orthorhombic InN6Sc2Y3(010) (Cmmm), 21.3 Å thick by HSE06 -> ionization potential 3.91 eV